With PBEsol ΔSCF on r²SCAN geometries, we obtain for a Mg–S defect pair (Mg_C–S_C) in carbon (C) (Fd-3m) (charge -2, atom: C with 2 C at 1.42 Å, 1 Mg at 1.81 Å and 1 S at 1.83 Å, 1.8 Å from the defect) (remark: such values missed their lab check; one k-point can split like atoms by about 0.3 eV) a C 1s XPS chemical shift relative to the defect-free host of -6.00 eV.

Calculations on an In atom (bonded to 5 O; 3.47 Å from the defect) at interstitial H (charge -1; as H on metal; nearest metals Ga at 1.8 Å, In at 1.9 Å, Zn at 3.0 Å, In at 3.4 Å and In at 3.4 Å) in amorphous InGaZnO_x (In/Ga/Zn molar ratio 3/1/1) with r²SCAN (remark: not checked against measurements; a learned potential made the glass; usually not the lowest form at this charge; without the cell's charged background, about 0.2 eV higher per unit of positive charge; with the core hole its sign may differ) yield an In 1s binding energy shift in the initial-state approximation, relative to the In mean in the pristine film of 0.14 eV and a change in the atom's initial-state In 1s binding energy on introducing the defect of 0.10 eV.

With harmonic transition-state theory on optB88-vdW//rev-vdW-DF2, we obtain for the reaction Ni(CH2CHCH2)(Cp)* → Ni(Cp)* + CH2CHCH2* on Al/Ni-terminated NiAl(110) precovered with 22.4 Ni per nm² (slab area 0.94 × 10⁻¹⁴ cm² per cell) (remark: the same calculation in rev-vdW-DF2 missed its lab check on clean surfaces' barriers; the surface itself rearranges; the program warned about an electronic state; an adsorbate's ring lies on the surface, and has nearly left its metal; an adsorbed state may be short-lived; the layer rearranges into a higher form than its reference, and a lower one may exist; only an estimate, as no saddle converged; may be too fast, as any rise to the separated fragments isn't counted) a log10 of the forward rate constant in s⁻¹ at 200 °C of 10.3, a log10 of the forward rate constant in s⁻¹ at 300 °C of 10.8 and a log10 of the forward rate constant in s⁻¹ at 400 °C of 11.1.

With r²SCAN with half a core hole, we obtain for an O atom (neighbours Ga at 1.81 Å (which has 4 O), Ga at 1.84 Å (4 O), Ga at 2.06 Å (6 O)) in a-In-Ga-O (cation ratio In:Ga = 1:5) (defect-free, melt-quenched sample 3, broadened by 1 eV, energy scale aligned to the experimental peak of ZnO) (remark: such values missed their lab check; a learned potential made the glass) an O K-edge onset energy (σ = 0.25 Mb) of 532.84 eV, an O K-edge absorption centroid position in the 528–548 eV window of 539.43 eV, a X-ray absorption peak energy Ep (O K edge, 1st of 2 peaks) of 535.8 eV and an absorption peak position E_peak at the O K edge (peak 2 of 2) of 539.3 eV.

With r²SCAN with HSE06 band edges, we obtain for interstitial Co in HfZrO4 (P-1) (an ordered alloy) (remark: a lower state may be missing; such peaks were too low in GaN) an emission peak energy for radiative hole capture in charge state +1 of 1.90 eV.

With transition-state theory on RPBE with r²SCAN+rVV10's prefactor, we obtain for a single Pd adatom at a close-packed step of Pt(100) (remark: the same calculation in r2SCAN+rVV10 missed its lab check on barriers; the prefactor is assumed, and may be tenfold off) a kex,down per path (T = 25 °C) of 3.7e-07 s⁻¹, a kex,down per path (T = 100 °C) of 0.0023 s⁻¹, a kex,down per path (T = 250 °C) of 47 s⁻¹ and a kex,down per path (T = 400 °C) of 12000 s⁻¹.

With RPBE//rev-vdW-DF2, we obtain for Me-amd adsorbed on Al/Cu-terminated θ-CuAl2(101) (Me-amd: N,N'-dimethylacetamidinate) (remark: the same calculation in rev-vdW-DF2 missed its lab check) an E_f [CH4(g)/NH3(g)/H2(g) reference] of 4.65 eV.

Calculations on the reaction O-H* + SiMe3(NHSiMe3) → O-SiMe3* + SiMe3(NH2) (first ligand exchange) on hydroxylated monoclinic HfO2(-111), with 2.3 terminal OH and 2.3 bridging OH per nm² (1.31 nm² cell) with rev-vdW-DF2//r²SCAN+rVV10 (remark: not checked against measurements; other bonds change too) yield a reaction energy ΔE, separated reactants → separated products of -0.79 eV, an energy of reaction from isolated reactants to adsorbed products, before any product desorbs of -1.86 eV and a desorption energy of the gaseous product of 1.07 eV.

Calculations on the gas-phase oxidative addition Mo(EtCp)2 + H2O → MoH(EtCp)2(OH) with PW6B95-D3(BJ)//ωB97X-D3(BJ) (remark: the same calculation in ωB97M-V missed its lab check on activation energies) yield a ΔH‡ (298 K, triplet path, vs. separated reactants) of 131.3 kJ/mol.

With DD-PBE0 on HSE06 geometries, we obtain for Pd replacing Al (Pd_Al) in sapphire (alumina) (charge 0, spin 1/2, about C1 symmetry, nucleus: O with 3 Al at 1.83 to 1.97 Å and 1 Pd at 1.98 Å, 1.98 Å from the atom with the most spin) an isotropic ¹⁷O HFCC of -13.3 MHz, a ¹⁷O anisotropic hfi parameter (A∥ − a)/2 of -3.37 MHz, a ¹⁷O NQCC of -4.77 MHz and a Voronoi atomic spin population ρ of 0.013 electrons.

With PBEsol + Kubo-Greenwood, we obtain for vanadium atoms randomly occupying nickel lattice sites in nickel monosilicide (NiSi) (Pnma) (3.1 per 100 lattice sites, i.e. 6% of the Ni sublattice, ferromagnetic initialization, static lattice, directionally averaged, two-current model) (remark: spin mixing could raise it) a residual electrical resistivity of 93.5 μΩ·cm and a specific residual resistivity of the defects ρ0/c of 30 μΩ cm per % of sites.

With r²SCAN on r²SCAN+rVV10 geometries, we obtain for one H2O molecule in vitreous Y2Si2O7 (most stable location in one simulation box, center-to-nearest-atom distance in undisturbed glass: 2.49 Å, shortest contact: H···O 1.58 Å) (remark: not checked against measurements; a learned potential made the glass; for the intact gas, which may also react with the glass) a gas insertion energy E_ins (w.r.t. the free gas, negative for binding) of -1.48 eV.